DFT results

We ran DFT-r2SCAN on tetragonal Ge1 Pt5 Sb1 (P4/mmm) and found that its electric field gradient (EFG) Vzz at germanium nuclei is 0.53 ×10²¹ V/m², its asymmetry parameter of the electric field gradient at Ge is 0.00, its magnitude of CQ(Ge) is 2.49 MHz, its highest Ge NQR frequency is 0.415 MHz, its electric field gradient (EFG) Vzz at antimony nuclei is -3.45 ×10²¹ V/m² and its asymmetry parameter of the electric field gradient at Sb is 0.00.
We ran DFT-r2SCAN on tetragonal As1 S1 Y1 (P4/nmm) and found that its electric field gradient (EFG) Vzz at sulfur nuclei is -2.52 ×10²¹ V/m², its asymmetry parameter of the electric field gradient at S is 0.00, its magnitude of CQ(S) is 4.23 MHz and its highest S NQR frequency is 2.12 MHz.
When monoclinic Bi1 Cu1 Ge2 O6 (C2/c) is calculated with DFT-r2SCAN, the electric field gradient (EFG) Vzz at bismuth nuclei is 9.14 ×10²¹ V/m², the asymmetry parameter of the electric field gradient at Bi is 0.58, the magnitude of CQ(Bi) is 93.3 MHz, the highest Bi NQR frequency is 15.1 MHz, the electric field gradient (EFG) Vzz at copper nuclei is -9.26 ×10²¹ V/m² and the asymmetry parameter of the electric field gradient at Cu is 0.17.
We ran r²SCAN+rVV10 on monoclinic Ga1 P1 S2 Se2 (C2) and found that its electric field gradient (EFG) Vzz at gallium nuclei is 2.44 ×10²¹ V/m², its asymmetry parameter of the electric field gradient at Ga is 0.77, its magnitude of CQ(Ga) is 10.1 MHz, its highest Ga NQR frequency is 5.54 MHz, its electric field gradient (EFG) Vzz at phosphorus nuclei is -0.33 ×10²¹ V/m² and its asymmetry parameter of the electric field gradient at P is 0.04.
We ran DFT-r2SCAN on cubic Ni4 Sn1 Y1 (F4̄3m) and found that its electric field gradient (EFG) Vzz at yttrium nuclei is 0.00 ×10²¹ V/m², its electric field gradient (EFG) Vzz at nickel nuclei is -4.65 ×10²¹ V/m², its asymmetry parameter of the electric field gradient at Ni is 0.00, its magnitude of CQ(Ni) is 18.2 MHz, its highest Ni NQR frequency is 9.11 MHz and its electric field gradient (EFG) Vzz at tin nuclei is 0.00 ×10²¹ V/m².
We ran r²SCAN+U on triclinic Li3 O6 Sc2 V1 (P1̄) and found that its electric field gradient (EFG) Vzz at scandium nuclei is 1.82 ×10²¹ V/m², its asymmetry parameter of the electric field gradient at Sc is 0.34, its magnitude of CQ(Sc) is 9.67 MHz, its highest Sc NQR frequency is 2.05 MHz, its electric field gradient (EFG) Vzz at vanadium nuclei is -6.75 ×10²¹ V/m² and its asymmetry parameter of the electric field gradient at V is 0.26.
When V3(PO4)2 (P21/c) is calculated with r²SCAN+U, the electric field gradient (EFG) Vzz at phosphorus nuclei is -1.47 ×10²¹ V/m² and the asymmetry parameter of the electric field gradient at P is 0.76.
When Ti3Al (P63/mmc) is calculated with DFT-r2SCAN, the electric field gradient (EFG) Vzz at titanium nuclei is -2.08 ×10²¹ V/m², the asymmetry parameter of the electric field gradient at Ti is 0.00, the magnitude of CQ(Ti) is 12.4 MHz, the highest Ti NQR frequency is 2.66 MHz and the electric field gradient (EFG) Vzz at aluminum nuclei is -0.01 ×10²¹ V/m².
We ran DFT-r2SCAN on SrY2Zn6 (P6/mmm) and found that its electric field gradient (EFG) Vzz at yttrium nuclei is -2.93 ×10²¹ V/m², its asymmetry parameter of the electric field gradient at Y is 0.00, its electric field gradient (EFG) Vzz at zinc nuclei is 7.83 ×10²¹ V/m², its asymmetry parameter of the electric field gradient at Zn is 0.17, its magnitude of CQ(Zn) is 23.1 MHz and its highest Zn NQR frequency is 6.89 MHz.
When orthorhombic Al1 Pd1 Rh2 Zn2 Zr3 (Amm2) is calculated with DFT-r2SCAN, the electric field gradient (EFG) Vzz at rhodium nuclei is 14.5 ×10²¹ V/m², the asymmetry parameter of the electric field gradient at Rh is 0.16, the electric field gradient (EFG) Vzz at palladium nuclei is 4.79 ×10²¹ V/m², the asymmetry parameter of the electric field gradient at Pd is 0.71, the magnitude of CQ(Pd) is 76.5 MHz and the highest Pd NQR frequency is 21.2 MHz.
When tetragonal La1 Mg1 Mn1 Si2 (I4̄m2) is calculated with DFT-r2SCAN, the electric field gradient (EFG) Vzz at silicon nuclei is 2.93 ×10²¹ V/m² and the asymmetry parameter of the electric field gradient at Si is 0.10.
We ran DFT-r2SCAN on monoclinic Ir3 Se2 Te4 (C2/m) and found that its electric field gradient (EFG) Vzz at selenium nuclei is 5.07 ×10²¹ V/m² and its asymmetry parameter of the electric field gradient at Se is 0.72.